Zr5Te4 in I4/m, dilute Cu impurity; r2SCAN meta-GGA (remark: it replaces Zr); ΔH_sol at saturation: 1.11 eV; change in volume on solute incorporation: -8.4 Å³ per solute atom
m-ZrO2, N at the O position complexed with Ti at the Zr position (N_O–Ti_Zr); r2SCAN meta-GGA (remark: N_O–Ti_Zr(+7) may not be converged); metastable (7+/6+) charge transition level above the VBM: -0.24 eV
CsOH·3H2O(100) surface in P2_1/c, 2 H termination above OH, from the bulk band edges; r2SCAN+rVV10; electron affinity: 0.49 eV
ScOCl in Pmmn, F at the O position (F_O); HSE06 hybrid DFT (remark: further charges may be stable); (1+/1-) charge transition level above the VBM: 5.22 eV; (1+/1-) charge transition level below the CBM: 0.78 eV
SrBiO2Br in Cmcm; r2SCAN with HSE06 band edges; p-type pinning level above the valence band edge: 0.54 eV; n-type doping limit below the CBM: 0.82 eV
Mg2GaPN4 in Pmn2_1, H interstitial (H_i); DD-RSH-CAM; (1+/1-) charge transition level above the VBM: 3.42 eV; (1+/1-) charge transition level below the CBM: 1.48 eV
P2N6H10S in P2_1/c, S-on-N antisite (S_N), 4e (0.17, 0.62, 0.68); r2SCAN+rVV10 with HSE06 band edges; number of unpaired spins in charge state +1: 0.00; number of unpaired spins in charge state 0: 1; number of unpaired spins in charge state -1: 0.00
Si2N2O in Cmc2_1, Al at the Si position complexed with an O vacancy (Al_Si–V_O); HSE06 hybrid DFT; metastable (1+/0) charge transition level above the VBM: 2.16 eV; metastable (1+/0) charge transition level below the CBM: 4.44 eV; metastable (0/1-) charge transition level above the VBM: 2.09 eV; metastable (0/1-) charge transition level below the CBM: 4.52 eV
BaSi2O5 in Pnma, F on O's site, site 8d at 0.09 0.04 0.76, in the growth that favours it most; r2SCAN with HSE06 band edges; defect formation energy E^f for a mid-gap Fermi level: -0.08 eV
ScInSe2 in R3m, interstitial Sc, in the growth that favours it most; r2SCAN+rVV10 with HSE06 band edges (remark: further charges may be stable); defect formation energy E^f for a mid-gap Fermi level: 2.22 eV
Bi5O7(NO3) in P21/c, Mg on Bi's site, site 4e at 0.3 0.56 0.41; r2SCAN with HSE06 band edges (remark: further charges may be stable); number of unpaired spins in charge state 0: 1; number of unpaired spins in charge state -1: 0.00
Ca5(BO3)3F in Cm, Li at the Ca position (Li_Ca), at (0.23, 0.18, 0.64) on the 4b Wyckoff position; r2SCAN with HSE06 band edges (remark: further charges may be stable); zero-phonon line energy E_ZPL for capture of an electron by the defect with charge 0: 4.33 eV; relaxation energy for electron capture in charge state 0: 1.59 eV; average phonon energy for electron capture in charge state 0: 77 meV; classical electron capture barrier for charge state 0: 1.18 eV; emission maximum assuming radiative electron capture by a center of charge 0: 2.74 eV; photoluminescence linewidth at 300 K for recombination of a conduction-band electron with the defect in charge state 0: 0.87 eV
Fe3Al2Ge in P6_3/mmc, neutral Fe vacancy (V_Fe), under iron-rich conditions; r2SCAN meta-GGA; unrelaxed defect formation energy: 1.57 eV; variation of the total magnetic moment: 2 μ_B
wurtzite-kesterite Ag2ZnSiS4, S vacancy (V_S), site at 0.82 0.34 0.72, multiplicity 2, Wyckoff letter a; r2SCAN with HSE06 band edges (remark: further charges may be stable); (2+/0) charge transition level above the VBM: 0.91 eV; (2+/0) charge transition level below the CBM: 2.04 eV
SrY2O4 in Fd-3m, native O interstitial (O_i); r2SCAN with HSE06 band edges; (1+/0) charge transition level above the VBM: 0.72 eV; (1+/0) charge transition level below the CBM: 4.55 eV; (1-/2-) charge transition level above the VBM: 2.94 eV; (1-/2-) charge transition level below the CBM: 2.34 eV
LaCrGe3(10-10) surface in P6_3/mmc, Ge termination above La; r2SCAN meta-GGA; displacement of surface germanium atoms away from the middle of the slab: 0.02 Å